First-principles data

At the ωB97X-D3(BJ) level, the saddle point for the gas-phase ReF₆ + HCl → ReClF₅ + HF protonolysis reaction (doublet reaction channel) shows a H-F distance (forming bond) of 1.29 angstrom and a Mayer bond order (MBO) of the H–F bond being formed of 0.28.

According to r2SCAN, a Zn atom (bonded to 4 O; 3.96 Å from the defect) at an O vacancy with one H 2.9 Å away (charge -1; as H on metal; the missing O was bonded to 3 In; the metals nearest to the vacant site are In at 1.9 Å, In at 1.9 Å, In at 2.0 Å, Zn at 2.9 Å and Ga at 3.5 Å) in amorphous InGaZnO4 (cooled at 3 K/ps) (remark: not checked against measurements; a learned potential made the glass; metals trap two of the electrons, and in HSE06 such forms are almost never as stable as charge +1; includes a lasting rearrangement of the glass; without the cell's charged background, about 0.2 eV higher per unit of positive charge; with the core hole its sign may differ) has a Zn 1s binding energy shift in the initial-state approximation, relative to the Zn mean in the pristine film of -0.15 eV and a defect-induced initial-state shift in the Zn 1s binding energy of the same atom of 0.13 eV.

According to ωB97M-V//ωB97X-D3(BJ), the gas-phase ligand exchange PtH2(MeCp)(CH3) + AlH3 → PtH3(MeCp) + AlH2(CH3) has an Eckart transmission coefficient for the highest-energy transition state at 100 °C of 1.1, an Eckart transmission coefficient for the highest-energy transition state at 200 °C of 1.1, an Eckart transmission coefficient for the highest-energy transition state at 300 °C of 1 and an Eckart transmission coefficient for the highest-energy transition state at 400 °C of 1.

At the r2SCAN+rVV10 level, a surface Hf atom (bonded to 6 O, and to Cl of the adsorbate; 1.8 Å below the adsorbate-free surface's top heavy atom; one of 2 alike) beside intact adsorbed GaCl3 on (-111)-oriented monoclinic HfO₂ after surface hydroxylation (2.3 × 10¹⁴ terminal and 2.3 × 10¹⁴ bridging OH groups/cm²) (adsorbate coverage of 0.76 per nm²) shows a smallest bonded Hf–O distance of 2.03 angstrom, a largest bond length d(Hf–O) of 2.27 angstrom and a d(Hf–Cl_ads) of 2.77 angstrom.

According to r2SCAN, F in fcc Al at the Σ = 11 symmetric tilt boundary, GB plane (113), rotation axis [1-10] (1 solute atom per 0.93 nm²) (remark: this method missed its lab check) has a segregation energy from its most stable form, off the lattice sites beside an empty Al site, in bulk Al (negative if bound) (most stable site) of -0.54 eV.

At the RPBE//rev-vdW-DF2 level, the reaction Zr(cyclo[C(CH3)CHCCHCH])(MeCp)* → Zr(MeCp)* + cyclo[C(CH3)CHCCHCH]* on Al-terminated D023-ZrAl3(110) (remark: this method puts whole depositions too far uphill; an adsorbate's ring lies on the surface, and has nearly left its metal) shows a reaction energy for separately adsorbed reactants and products of -0.12 eV.

According to LDA, a parallel bilayer of GaSe-type AlS on PtS2 in AbC CaaC stacking (sites lettered from the bottom, anions in capitals, strained to a common lattice) (remark: not checked against measurements) has an energy relative to AbC AbbA stacking of 62.38 meV per unit cell, a vdW gap d_vdW (atomic plane to atomic plane) of 3.655 angstrom and an electrostatic potential difference (vacuum above minus vacuum below) of 76.5 mV.

According to r2SCAN, a Zn atom (bonded to 4 O; 3.73 Å from the defect) at an O vacancy holding two H (charge 0; as two H on metals; the missing O was bonded to 4 In; nearest metals In at 2.1 Å, In at 2.3 Å, In at 2.4 Å, In at 2.8 Å and Zn at 3.7 Å) in a-In-Zn-O (cation ratio In:Zn = 2:1) (remark: such values missed their lab check; a learned potential made the glass) has a C_Q(⁶⁷Zn) of 25.8 MHz and an electric-field-gradient (EFG) asymmetry η of 0.26.

According to r2SCAN, the vacancy–nitrogen complex (Vac_{Si}–N_{C}) in 4H-SiC (on a hexagonal C lattice site and a quasi-cubic Si lattice site, total spin moment 2 μB in the -1 charge state and 1 μB in the -2 charge state) has a ΔQ (-1/-2) of 0.64 amu^½ Å and a largest atomic displacement between the -1 and -2 charge states of 0.05 angstrom.

At the HSE06 level, interstitial H near the interface of Si3N4 on Si(111) (0.6 Å into the amorphous Si3N4 from interface 1, bonded to 1 N at charge +1, bonded to 1 Si at charge -1) (remark: one site in one model; this method missed its lab check) shows an ε(+1/-1) − E_VBM, Si of 1.12 eV, an E_CBM(Si) − ε(+1/-1) of 0.01 eV, a +1/-1 CTL referenced to the VBM of amorphous Si₃N₄ of 2.61 eV and a conduction band minimum of amorphous Si₃N₄ minus the (+1/-1) charge transition level of 1.83 eV.

At the PBEsol ΔSCF on HSE06 geometries level, a Si atom (bonded to 1 O at 1.61 Å and 3 Si at 2.33 to 2.35 Å; bonded to the added O; 7.5 Å into the Si from the Si/SiO2 interface at the channel's upper face) at interstitial O (charge 0; 6.5 Å into the Si from the Si/SiO2 interface at the channel's upper face) in a stack of HfO₂/SiO₂/Si(001) (remark: atoms' shifts narrowly missed their lab check; one small model of the interface; the frozen core made Si's shifts 12% too large in test molecules) shows a Si 2p binding energy minus its mean over interior atoms of the silicon without the defect of 0.50 eV, a Si 2p ΔBE (initial-state part, ref. mean BE inside the Si without the defect) of 0.21 eV and a screening contribution to the Si 2p binding-energy shift with respect to the average inside the silicon without the defect of 0.29 eV.

According to PBE0-D3(BJ)//ωB97X-D3(BJ), the reactant complex (RC) for the abstraction W(CH₃)₆(g) + H(g) → W(CH₂)(CH₃)₅(g) + H₂(g) (total electron spin 1/2) (remark: not checked against measurements) has an enthalpy minus the summed enthalpies of the isolated reactants, all at 298 K of -0.3 kJ mol⁻¹.